Simulation summary

Calculations on the (100) facet of Ag2 La1 Si2 [I4/mmm] (4.3 Å thin film) with HSEsol (remark: doubtful: it includes the strain energy of another functional's geometry) yield an E_surf of 1.41 J/m2.

With DFT-PBEsol, we obtain for the (110) surface of LiScPdGe [F-43m] (4.4 Å film) an E_surf of 1.31 J/m2.

Calculations on the (010) facet of double perovskite Sr2YSbO6 (8.8 Å thin film) with DFT-HSE06 yield an E_surf of 1.26 J/m2.

With r²SCAN+rVV10, we obtain for the (010) surface of ScAlGe [Cmcm] (19.6 Å film) (remark: doubtful: it includes the strain energy of another functional's geometry) an E_surf of 1.52 J/m2.

With DFT-HSE06, we obtain for the (001) surface of Zr2BN [Cmcm] (9.5 Å film) (remark: doubtful: it includes the strain energy of another functional's geometry) an E_surf of 2.66 J/m2.

Calculations on the (101) facet of Al1 Cu1 Ga1 [P4/nmm] (9.9 Å thin film) with DFT-PBEsol yield an E_surf of 1.28 J/m2.

With r²SCAN+D3(BJ), we obtain for the (10-10) facet of Ir1 Mg3 Pt2 Y3 [P-62m] (6.3 Å thin film) an E_surf of 1.50 J/m2.

Calculations on the (100) facet of Hg1 S1 [Pmmn] (8.4 Å thin film) with Stillinger-Weber (force field) yield an E_surf of 0.54 J/m2.

Calculations on the (0001) facet of Ba3 Pt3 Sr1 [R-3] (12.0 Å thin film) with DFT-HSE06 (remark: doubtful: it includes the strain energy of another functional's geometry) yield an E_surf of 0.35 J/m2.

Calculations on the (110) facet of Br5 Na2 Tl3 [C2/m] (8.4 Å thin film) with r²SCAN+SOC (remark: doubtful: it includes the strain energy of another functional's geometry) yield an E_surf of 0.23 J/m2.

With DFT-r2SCAN, we obtain for the (010) facet of Hg2 Se1 Te2 Zn1 [Cm] (8.8 Å thin film) an E_surf of 0.19 J/m2.

With DFT-r2SCAN, we obtain for the (110) surface of Y5SnS4 [I4/m] (12.5 Å film) an E_surf of 0.94 J/m2.

With rev-vdW-DF2, we obtain for the (110) facet of B2 ScPt [Pm-3m] (6.9 Å thin film) (remark: doubtful: it includes the strain energy of another functional's geometry) an E_surf of 1.44 J/m2.

Calculations on the (100) facet of Pd2 Sn1 U2 [P4/mbm] (7.4 Å thin film) with DFT-PBEsol yield an E_surf of 1.64 J/m2.

Calculations on the (010) facet of Ca1 Rh1 Zn1 [Pnma] (13.1 Å thin film) with DFT-r2SCAN yield an E_surf of 1.07 J/m2.

Calculations on the (10-10) facet of Na1 P1 Rb2 [P63/mmc] (4.6 Å thin film) with PET-OMAD-S (machine-learned potential) yield an E_surf of 0.18 J/m2.